Computed values

## threefold-coordinated Ga with a dangling bond, bonded to two As and one O, near the interface of Al2O3 on the cation-terminated In0.5Ga0.5As(001) surface, 0.5 Å into the In0.5Ga0.5As from interface 2, the lower cation-terminated (001) face of In0.5Ga0.5As against Al2O3, total charge 0, reaction: Ga-Cl + H2O → Ga-OH + HCl
r²SCAN results
remark: one path at one site in one model; only H's modes are counted; not checked against measurements
vibrational zero-point term in the forward activation barrier for ¹H: -0.139 eV
ZPE correction to the forward barrier (D): -0.099 eV
ΔZPE of the reverse barrier with hydrogen: -0.016 eV
ZPVE correction to the reverse reaction barrier with D: -0.011 eV
reaction-energy shift from zero-point motion for ¹H: -0.124 eV
difference in zero-point energy between products and reactants, with deuterium: -0.087 eV